GFN1-xTB (tight binding) run on orthorhombic NbS2Se2W (Amm2) (remark: doubtful: it relaxed to a cell whose proportions differ from the given one's by over 8%) finished: V/N = 17.3 Å3/atom
WC run on cubic LiHfPtIn intermetallic (F-43m) finished: V/N = 16.8 Å3/atom
LDA run on SnGe3 (R-3m) finished: V/N = 24.5 Å3/atom
SevenNet-0 (machine-learned potential) run on orthorhombic Sc9Hf2Zr intermetallic (Immm), -0.75% axial strain in the [010] direction finished: frequency of the lowest Γ-point optical mode (negative values denote imaginary frequencies) = 48.68 cm^-1